Computed values

compound & space group & functional & result \\
\hline
CaScZnGa & #216 & GGA-PBEsol & elastic tensor component C$_{44}$ 53.30 GPa; Drude plasma energy ħω_p averaged over directions 3.827 eV; direction-averaged ρλ 17.56 10⁻¹⁶ Ω m²; Poisson's ratio (Voigt–Reuss–Hill average) 0.237; polycrystalline longitudinal sound velocity 4.961 km/s; isotropic aggregate V$_S$ 2.912 km/s \\
WTi5C3N3 & P4mm & PET-MAD-S 1.6 (machine-learned potential) & elastic tensor component C$_{44}$ 121.7 GPa; Poisson's ratio (Voigt–Reuss–Hill average) 0.257; polycrystalline longitudinal sound velocity 8.317 km/s; isotropic aggregate V$_S$ 4.756 km/s; elastic Debye temperature θ$_D$ 732.5 K \\
TaRu$_5$Si$_4$ & #123 & PET-MAD-S 1.6 (machine-learned potential) & elastic tensor component C$_{44}$ 90.10 GPa; Poisson's ratio (Voigt–Reuss–Hill average) 0.298; polycrystalline longitudinal sound velocity 5.977 km/s; isotropic aggregate V$_S$ 3.206 km/s; elastic Debye temperature θ$_D$ 453.3 K \\
Ti$_2$Cu$_3$Ga & #166 & PET-OMat-S (machine-learned potential) & elastic tensor component C$_{44}$ 53.00 GPa; Poisson's ratio (Voigt–Reuss–Hill average) 0.292; polycrystalline longitudinal sound velocity 5.285 km/s; isotropic aggregate V$_S$ 2.862 km/s; elastic Debye temperature θ$_D$ 393.3 K \\
InSnSb & #186 & HSE & elastic tensor component C$_{44}$ 30.73 GPa; Poisson's ratio (Voigt–Reuss–Hill average) 0.255; polycrystalline longitudinal sound velocity 3.166 km/s; isotropic aggregate V$_S$ 1.815 km/s; elastic Debye temperature θ$_D$ 193.6 K \\
BaCa$_2$Bi$_2$ & #164 & PET-OMAD-S (machine-learned potential) & elastic tensor component C$_{44}$ 22.06 GPa; ω$_{max}$(Γ) of the simulation cell 169.0 cm^-1; Poisson's ratio (Voigt–Reuss–Hill average) 0.269; polycrystalline longitudinal sound velocity 2.962 km/s; isotropic aggregate V$_S$ 1.667 km/s; elastic Debye temperature θ$_D$ 162.3 K \\
Sr$_2$AgGa & #225 & LDA & elastic tensor component C$_{44}$ 27.86 GPa; Poisson's ratio (Voigt–Reuss–Hill average) 0.297; polycrystalline longitudinal sound velocity 3.399 km/s; isotropic aggregate V$_S$ 1.826 km/s; elastic Debye temperature θ$_D$ 202.7 K \\
Cd$_3$Ag$_3$Al$_2$ & #189 & PET-OMAD-S (machine-learned potential) & elastic tensor component C$_{44}$ 10.81 GPa; Poisson's ratio (Voigt–Reuss–Hill average) 0.392; polycrystalline longitudinal sound velocity 3.538 km/s; isotropic aggregate V$_S$ 1.492 km/s; elastic Debye temperature θ$_D$ 188.0 K \\
TiAuIn & F-43m & WC & elastic tensor component C$_{44}$ 49.78 GPa; Poisson's ratio (Voigt–Reuss–Hill average) 0.342; polycrystalline longitudinal sound velocity 4.223 km/s; isotropic aggregate V$_S$ 2.070 km/s; elastic Debye temperature θ$_D$ 252.7 K \\
TaRuN & #129 & PET-OMAD-S (machine-learned potential) & elastic tensor component C$_{44}$ 131.6 GPa; Poisson's ratio (Voigt–Reuss–Hill average) 0.282; polycrystalline longitudinal sound velocity 6.036 km/s; isotropic aggregate V$_S$ 3.325 km/s; elastic Debye temperature θ$_D$ 485.2 K \\
MgScZr & #156 & PET-MAD-S 1.6 (machine-learned potential) & elastic tensor component C$_{44}$ 20.69 GPa; Poisson's ratio (Voigt–Reuss–Hill average) 0.321; polycrystalline longitudinal sound velocity 4.625 km/s; isotropic aggregate V$_S$ 2.376 km/s; elastic Debye temperature θ$_D$ 275.2 K \\
MgGa$_2$SnN$_4$ & #121 & PET-OMAD-S+D3(BJ) (machine-learned potential) & elastic tensor component C$_{44}$ 107.8 GPa; Poisson's ratio (Voigt–Reuss–Hill average) 0.293; polycrystalline longitudinal sound velocity 6.767 km/s; isotropic aggregate V$_S$ 3.661 km/s; elastic Debye temperature θ$_D$ 526.2 K \\
Nb4V2Mo3 & P-3m1 & MACE-MPA-0 (machine-learned potential) & elastic tensor component C$_{44}$ 84.97 GPa; Poisson's ratio (Voigt–Reuss–Hill average) 0.392; polycrystalline longitudinal sound velocity 5.745 km/s; isotropic aggregate V$_S$ 2.419 km/s; elastic Debye temperature θ$_D$ 320.7 K \\
ordered ZnS$_{0.25}$Se$_{0.25}$Te$_{0.5}$ & #121 & Stillinger-Weber (force field) & elastic tensor component C$_{44}$ 37.47 GPa; ω$_{max}$(Γ) of the simulation cell 409.6 cm^-1; Poisson's ratio (Voigt–Reuss–Hill average) 0.324; polycrystalline longitudinal sound velocity 4.908 km/s; isotropic aggregate V$_S$ 2.507 km/s; elastic Debye temperature θ$_D$ 286.3 K \\
ordered Cd$_{0.2}$Zn$_{0.8}$Se$_{0.2}$Te$_{0.8}$ & #160 & Stillinger-Weber (force field) & elastic tensor component C$_{44}$ 21.46 GPa; Poisson's ratio (Voigt–Reuss–Hill average) 0.320; polycrystalline longitudinal sound velocity 3.820 km/s; isotropic aggregate V$_S$ 1.965 km/s; elastic Debye temperature θ$_D$ 215.3 K \\
CoTiNi2N & P4/mmm & MACE-MPA-0 (machine-learned potential) & elastic tensor component C$_{44}$ 63.10 GPa; ω$_{max}$(Γ) of the simulation cell 491.9 cm^-1; Poisson's ratio (Voigt–Reuss–Hill average) 0.334; polycrystalline longitudinal sound velocity 6.040 km/s; isotropic aggregate V$_S$ 3.014 km/s; elastic Debye temperature θ$_D$ 454.1 K \\
MnTl$_{12}$ & #204 & GGA-PBEsol & elastic tensor component C$_{44}$ 7.01 GPa; maximum local spin moment 4.209 μB; Poisson's ratio (Voigt–Reuss–Hill average) 0.401; polycrystalline longitudinal sound velocity 2.012 km/s; isotropic aggregate V$_S$ 0.817 km/s; elastic Debye temperature θ$_D$ 91.27 K \\
SrLaRu2Sn2 & P4mm & MACE-MPA-0 (machine-learned potential) & elastic tensor component C$_{44}$ 18.09 GPa; Poisson's ratio (Voigt–Reuss–Hill average) 0.277; polycrystalline longitudinal sound velocity 3.434 km/s; isotropic aggregate V$_S$ 1.908 km/s; elastic Debye temperature θ$_D$ 213.8 K \\
NaBiHf2O6 & R3 & MACE-MPA-0 (machine-learned potential) & elastic tensor component C$_{44}$ 69.50 GPa; Poisson's ratio (Voigt–Reuss–Hill average) 0.260; polycrystalline longitudinal sound velocity 5.058 km/s; isotropic aggregate V$_S$ 2.881 km/s; elastic Debye temperature θ$_D$ 397.9 K \\
KSnAs & R3m & MACE-MPA-0 (machine-learned potential) & elastic tensor component C$_{44}$ 13.35 GPa; Poisson's ratio (Voigt–Reuss–Hill average) 0.245; polycrystalline longitudinal sound velocity 3.386 km/s; isotropic aggregate V$_S$ 1.969 km/s; elastic Debye temperature θ$_D$ 205.9 K \\
Cd3Zn3S2Se4 & P3m1 & PET-OMat-S (machine-learned potential) & elastic tensor component C$_{44}$ 18.21 GPa; Poisson's ratio (Voigt–Reuss–Hill average) 0.325; polycrystalline longitudinal sound velocity 3.986 km/s; isotropic aggregate V$_S$ 2.029 km/s; elastic Debye temperature θ$_D$ 230.1 K \\
PbMgSnS$_3$ & #156 & MACE-MPA-0 (machine-learned potential) & elastic tensor component C$_{44}$ 36.75 GPa; Poisson's ratio (Voigt–Reuss–Hill average) 0.306; polycrystalline longitudinal sound velocity 4.105 km/s; isotropic aggregate V$_S$ 2.170 km/s; elastic Debye temperature θ$_D$ 252.7 K \\
In$_2$Ga$_5$Sb$_7$ & #160 & r²SCAN & elastic tensor component C$_{44}$ 26.07 GPa; Poisson's ratio (Voigt–Reuss–Hill average) 0.254; empirically estimated Vickers hardness 4.368 GPa; polycrystalline longitudinal sound velocity 3.979 km/s; isotropic aggregate V$_S$ 2.286 km/s; elastic Debye temperature θ$_D$ 241.5 K \\
CoAl$_3$ & #123 & HISS & elastic tensor component C$_{44}$ -7.46 GPa \\
CdPbP$_2$ & #122 & GGA-PBEsol & elastic tensor component C$_{44}$ 34.38 GPa; Poisson's ratio (Voigt–Reuss–Hill average) 0.308; polycrystalline longitudinal sound velocity 3.887 km/s; isotropic aggregate V$_S$ 2.046 km/s; elastic Debye temperature θ$_D$ 228.5 K \\
Cd$_2$HgSeTe$_2$ & #156 & PET-OMAD-S (machine-learned potential) & elastic tensor component C$_{44}$ 11.75 GPa; Poisson's ratio (Voigt–Reuss–Hill average) 0.355; polycrystalline longitudinal sound velocity 3.082 km/s; isotropic aggregate V$_S$ 1.462 km/s; elastic Debye temperature θ$_D$ 153.8 K \\
AgAcPb$_2$Se$_4$ & #139 & SevenNet-l3i5 (machine-learned potential) & elastic tensor component C$_{44}$ 12.49 GPa; Poisson's ratio (Voigt–Reuss–Hill average) 0.308; polycrystalline longitudinal sound velocity 2.960 km/s; isotropic aggregate V$_S$ 1.560 km/s; elastic Debye temperature θ$_D$ 168.4 K \\
CsRbK$_2$ZnSb$_2$ & #160 & PET-OMat-S (machine-learned potential) & elastic tensor component C$_{44}$ 0.52 GPa; Poisson's ratio (Voigt–Reuss–Hill average) 0.382; polycrystalline longitudinal sound velocity 2.174 km/s; isotropic aggregate V$_S$ 0.951 km/s; elastic Debye temperature θ$_D$ 87.68 K \\
AlAsSnSe & #156 & rVV10 & elastic tensor component C$_{44}$ 12.75 GPa; Poisson's ratio (Voigt–Reuss–Hill average) 0.261 \\
TiCrSi3C5 & P3m1 & HSEsol & elastic tensor component C$_{44}$ 58.18 GPa; maximum local spin moment 2.068 μB; Poisson's ratio (Voigt–Reuss–Hill average) 0.295; polycrystalline longitudinal sound velocity 9.648 km/s; isotropic aggregate V$_S$ 5.199 km/s; elastic Debye temperature θ$_D$ 779.5 K \\
V$_3$Mo$_5$ & #123 & PET-OMat-S (machine-learned potential) & elastic tensor component C$_{44}$ 54.02 GPa; Poisson's ratio (Voigt–Reuss–Hill average) 0.351; polycrystalline longitudinal sound velocity 6.083 km/s; isotropic aggregate V$_S$ 2.917 km/s; elastic Debye temperature θ$_D$ 397.6 K \\
Re$_2$CoZn & #99 & PET-OMat-S (machine-learned potential) & elastic tensor component C$_{44}$ 119.8 GPa; Poisson's ratio (Voigt–Reuss–Hill average) 0.336; polycrystalline longitudinal sound velocity 4.588 km/s; isotropic aggregate V$_S$ 2.280 km/s; elastic Debye temperature θ$_D$ 318.5 K \\